Calculated properties

compound; space group; system; functional; remark; result
amorphous gallium-zinc oxide (1:1 Ga:Zn); -; O atom (bonded to 1 Ga and 3 Zn at 1.88 to 2.16 Å), defect-free, quenched sample 7; r2SCAN with semicore states; "such values missed their lab check; a learned potential made the glass"; electric quadrupole coupling constant C_Q of the O-17 nucleus -1.87 MHz
cyclo-[C(CHCH₃)CHCHCHCH] on Al-terminated Ni₂Al₃(10-11); -; -; detailed balance with unit sticking on r2SCAN+rVV10//rev-vdW-DF2; the same calculation in rev-vdW-DF2 missed its lab check on binding energies; "base-10 logarithm of the desorption rate constant in s⁻¹ at 200 °C -13.9; base-10 logarithm of the desorption rate constant in s⁻¹ at 300 °C -8.3; base-10 logarithm of the desorption rate constant in s⁻¹ at 400 °C -4.4"
baddeleyite (zirconium oxide); -; Nᵢ, net spin 1 μB at charge +4 and 0 μB at charge +3, in a metastable form at charge +4; DD-r2SCAN; one charge is never the lowest (negative U); "configuration coordinate displacement ΔQ for the +4/+3 transition 2.65 amu^½ Å; largest atomic displacement between the +4 and +3 charge states 0.16 angstrom"
rutile germanium oxide; P4₂/mnm; (Ga(Ge)–Si(Ge)) defect complex, charge 0, spin 1/2, about Cs symmetry, nucleus: Ge with 6 O at 1.87 to 1.92 Å, 4.27 Å from the atom with the most spin, mean of 2 alike; HSE06 hybrid DFT; the isotropic part lacks core polarization; "isotropic ⁷³Ge hyperfine constant 1.84 MHz; anisotropic ⁷³Ge hyperfine coupling constant b (A∥ = a + 2b) -0.10 MHz"
rhodium aluminide; Pm-3m; antimony diffusing by the vacancy mechanism, starting from Sb on Rh's site and a vacancy of Rh, whose lowest pair has Sb moved to Al's site; PBEsol on r2SCAN geometries; "not checked against measurements; an upper bound; activation energies built on it missed their lab check"; "activation energy for migration in three dimensions 3.36 eV; peak energy of the highest impurity–vacancy exchange step, measured from the most strongly bound impurity–vacancy pair 0.72 eV"
bismuth in place of an zirconium atom in amorphous Zr₄₁Si₁₁N₄₈; -; mean over sites; PBEsol on r2SCAN geometries; "not checked against measurements; a learned potential made the glass; some hops differ from the host atom's; sites were chosen for an easy hop of the host's atom"; vacancy binding energy, E_b, with a neighbouring Zr vacancy (positive if attractive) -0.13 eV
diffusion of the pair of substitutional Cl and a vacancy on N sites along the (11-21) twin boundary in WC-type TaN; -; -; r2SCAN meta-GGA; not checked against measurements; "activation energy for migration along [1-100] 4.24 eV; activation energy for migration along [11-2-6] 5.80 eV"
diamond cubic Si; Fd-3m; As on Si's site next to Se on Si's site, charge 0, spin 1/2, about C3v symmetry, nucleus: Si with 4 Si at 2.36 Å, 3.68 Å from the atom with the most spin, mean of 6 alike; HSE06 hybrid DFT; "probably depends on the cell's size; the isotropic part lacks core polarization"; "isotropic ²⁹Si hyperfine parameter A_iso -14.6 MHz; ²⁹Si dipolar hyperfine coupling T (A∥ = a_iso + 2T) -0.69 MHz"
amorphous indium-zinc oxide (1:5 In:Zn); -; "O atom (bonded to 2 In and 3 Zn; 3.66 Å from the defect) at interstitial H (charge -1; as a hydroxyl; nearest metals Zn at 2.5 Å, Zn at 2.5 Å, Zn at 2.6 Å, Zn at 2.7 Å and In at 2.9 Å)"; r2SCAN meta-GGA; "not checked against measurements; a learned potential made the glass; it may ionize in a larger cell; metals trap two of the electrons, and in HSE06 such forms are almost never as stable as charge +1; includes a lasting rearrangement of the glass; without the cell's charged background, about 0.2 eV higher per unit of positive charge; with the core hole its sign may differ"; "O 1s binding energy shift without final-state effects, relative to the O average in the defect-free film 0.02 eV; ΔE_B(O 1s, initial state) with respect to the same site in the defect-free cell -0.01 eV"
B substituting for the Ge atom at a dangling-bond site (three Ge back bonds) near the Al₂O₃/Ge(001) interface; -; 0.5 Å into the Ge from interface 2, the lower (001) face of Ge against Al2O3; HSE06 hybrid DFT; one site in one model; "net spin moment of the cell at charge 0 0.00 μ_B; distance from the B atom to its nearest bonded neighbor, Ge, in the 0 charge state 2.069 angstrom; q_IAO(B), charge state 0 -0.31 e"
gaseous Cr(C2H4)(CO)5; -; name: pentacarbonyl(ethylene)chromium; ωB97X-D3(BJ); -; "Hirshfeld atomic charge of Cr 0.21 e; Hirshfeld charge of the ethene ligand 0.04 e; lowest carbonyl ligand Hirshfeld charge q(CO) -0.07 e; maximum Hirshfeld partial charge among the CO ligands -0.04 e"
aluminium nitride; P6₃mc; ordered alloy with boron at a site fraction x = 1/8 on the aluminum sublattice, wurtzite structure, neutral Al7BN8 cell of symmetry P3m1, in tension along [0001], other stresses relaxed; r2SCAN meta-GGA; the structure may change to another form before the highest stress; "length of the most stretched B–N bond at 11.6% tensile strain 2.784 angstrom; length of the most stretched B–N bond at 12.8% tensile strain 3.017 angstrom; length of the most stretched B–N bond at 13.4% tensile strain 3.132 angstrom; length of the most stretched B–N bond at 13.8% tensile strain 3.208 angstrom; length of the most stretched B–N bond at 14.1% tensile strain 2.992 angstrom"
interstitial hydrogen in amorphous indium tin zinc oxide (In:Sn:Zn = 4:1:1); -; 150-atom sample no. 5, Fermi level at the conduction band minimum, against ½H2; HSE06 (relaxed in HSE06); "a learned potential made the glass; not checked against measurements; includes a lasting rearrangement of the glass"; formation energy E_f at the most favorable site for OH with two neighboring trapped electrons at charge -1 0.14 eV
a-SiO₂ surface at a coverage of 4.1 OH/nm²; -; band of the torsion of OH bonded to Si (one mode per cell) at the reacting site after the step O-H* + SiH3(NiPr2) → O-SiH3* + HNiPr2, 1.5 nm² cell; rev-vdW-DF2; "not checked against measurements; one small patch, and a learned potential made the glass; the product may have lower forms; less sure, as it couples to atoms that were held"; out-of-plane IR intensity per cell 16 km/mol
single rhenium adatom on a bare RuAl(110) surface; -; -; r2SCAN+rVV10; "this method missed its lab check on barriers; the slab's magnetism may be an artefact"; lowest hopping diffusion barrier 1.510 eV
amorphous In2O3; -; reaction In-O + HBr → In-Br + H-O of one molecule with one In-O bond, at one 2.23 Å bond picked as typical, with the attacked In bonded to 6 O, and the leaving O to 4 In at angles of 101°, 103° and 114° to the bond, in the product; r2SCAN+rVV10; "a learned potential made the glass; other bonds change too; the molecule falls apart with no barrier; the attacked bond doesn't fully break; the gap nearly closes, so one determinant may be unreliable"; "net Bader charge of the indium atom under attack 1.92 e; Bader charge of the leaving oxygen -1.32 e; Bader charge on the Br atom of the molecule -0.54 e; QTAIM charge of the transferred H atom 0.64 e"
beta-Ga2O3; C2/m; Zr on Ga's site next to interstitial H, charge 0, at a 6-fold site of Ga, Cs symmetry, local vibrational mode: the 3rd highest of 3; PBEsol at r2SCAN's lattice; -; harmonic frequency calculated in the 80-atom host supercell with one k-point 1110 cm^-1
splitting of surface-bound SiClF₂ into surface-bound SiF₂ and one chlorine adatom on the molybdenum/silicon-terminated (110) face of tetragonal MoSi₂; -; -; optB88-vdW//rev-vdW-DF2; not checked against measurements; ΔE of reaction with adsorbates at infinite separation 0.03 eV
titanium(IV) carbide; Fm-3m; Liᵢ; r2SCAN meta-GGA; not checked against measurements; dissolution energy of Li, referenced to bulk Li 3.76 eV
hydrolysis of the Ge–S bond in the GeS₂ cluster model GeH₂(OH)-SGeH₃ by H2O in aqueous solution; -; 3 further explicit waters, in pure water, associative path; PBE0-D3(BJ)/SMD//B3LYP-D4; "this method missed its lab check; the change with temperature is unreliable; rough, as its top isn't a saddle"; "decadic logarithm of the Eyring–Polanyi rate per bond in s⁻¹ at 80 °C in neat water -0.8; decadic logarithm of the Eyring–Polanyi rate per bond in s⁻¹ at 160 °C in neat water 0.0"
gaseous Pd(NH2)(acac); -; name: (acetylacetonato)(amido)palladium; ωB97X-D3(BJ); -; zero-point vibrational energy 3.801 eV
R3m-structured InGaZnO₄ with 7.7×10²⁰ Tl atoms per cubic centimeter in place of 6.25% of its Ga atoms; -; crystal with Ga and Zn in separate layers, periodic array of neutral dopants, at the undoped r2SCAN lattice, no spin-orbit coupling; TASK on r2SCAN geometries; not checked against measurements; free-carrier-to-dopant ratio n_free/N_dop (carriers in host bands) 0.00
gaseous C2Cl4; -; name: tetrachloroethylene; G0W0@ωB97X-D3(BJ)//ωB97X-D3(BJ); not checked against measurements; "E_B of occupied level 11 (numbered from the HOMO, degenerate levels grouped) 23.2 eV; E_B of occupied level 12 (numbered from the HOMO, degenerate levels grouped) 25.7 eV; E_B of occupied level 13 (numbered from the HOMO, degenerate levels grouped) 26.4 eV; E_B of occupied level 14 (numbered from the HOMO, degenerate levels grouped) 27.7 eV; E_B of occupied level 15 (numbered from the HOMO, degenerate levels grouped) 29.4 eV"
one Cd atom on free-standing monolayer 1H-WS2 with a vacancy of one W and three of its S neighbours (cut from the upper face); -; at the transition state for passing through; r2SCAN+rVV10; -; deformation energy of the sheet 1.58 eV
(10-10) surface of LaCl₃; -; reaction La(SCH3)* + Cl* + CH3SH(g) → La(SCH3)2* + HCl(g) at a top La atom (originally bonded to 8 Cl), 1.96 nm² cell; HSE06-D3(BJ)//r2SCAN+rVV10; not checked against measurements; ΔE of ligand uptake 0.33 eV
outward diffusion of O at the TiN(100) surface; -; the most weakly bound atom of an adsorbed layer of 5.6 O atoms/nm² (4 per cell), with the others left on the surface, from its most stable site up to 2.15 Å deep to that on the surface; BEEF-vdW on rescaled rev-vdW-DF2 geometries; "not checked against measurements; a host atom moved far off its site; a lower route may have been missed"; overall activation energy (no ZPE) 0.24 eV
amorphous indium-zinc oxide (1:2 In:Zn); -; Zn atom (bonded to 4 O at 1.92 to 2.07 Å), defect-free, quenched sample 5; r2SCAN with semicore states; "such values missed their lab check; a learned potential made the glass"; C_Q(⁶⁷Zn) 21.9 MHz
metallic silver; Fm-3m; freestanding 1.19 nm (111) film, 5 atomic layers, with 6.9 N atoms/nm² adsorbed in an ordered layer on the top face, 300 K, current along [1-21]; RPBE on rescaled r2SCAN geometries; "not checked against measurements; functionals differ widely on its moments"; "conductance per unit width in the ballistic limit 8.58 G₀/nm; ballistic conductance per unit area 0.547 ×10¹⁵ S/m²; ratio of ballistic conductance per cross-sectional area to that of the bulk 0.660; relative conductivity σ/σ_bulk (constant-τ approximation, same τ for both) 0.405; relative contribution of the majority spin channel to the total ballistic conductance 45 %; ballistic conductance ratio G/G_clean (same crystallographic direction) 0.655"
HCHO* → CH₂* + O* on acac-precovered Rh(111) (1.9 acac/nm²); -; 1.57 nm² cell, acac: acetylacetonate; RPBE//rev-vdW-DF2; any barrier to entering the layer is left out; transition-state energy relative to the gas-phase reactant 0.94 eV
θ-aluminium oxide; C2/m; (Si(Al)–Si(Al)) defect complex, charge -1, spin 1/2, on the Al site with 4 O at a mean 1.77 Å and the Al site with 6 O at a mean 1.93 Å, about Cs symmetry, nucleus: Si with 3 O at 1.67 to 1.70 Å and 1 Si at 2.23 Å, part of the defect and with the most spin; HSE06 hybrid DFT; "this charge is never the stable one; the isotropic part lacks core polarization"; "isotropic ²⁹Si hyperfine parameter A_iso -83.9 MHz; ²⁹Si dipolar hyperfine coupling T (A∥ = a_iso + 2T) -18.3 MHz"
wurtzite gallium mononitride; P6₃mc; (Li(Ga)–Mg(Ga)) defect complex, charge -1, spin 1, about Cs symmetry, nucleus: Ga with 4 N at 1.95 Å, 5.99 Å from the atom with the most spin; r2SCAN on HSE06 geometries; -; "nuclear quadrupole coupling constant (NQCC) of gallium-69 0.38 MHz; Voronoi atomic spin population ρ -0.002 electrons"
SiH3SiH2SiH2 adsorbed on Si-terminated Mo3Si(110) precovered with 3.7 PF3 per nm²; -; 1.35 nm² cell; rev-vdW-DF2; -; "total net Bader charge summed over the adsorbate atoms -0.26 e; change in work function due to adsorption -0.15 eV; harmonic ν_max of the adsorbate 2165 cm^-1"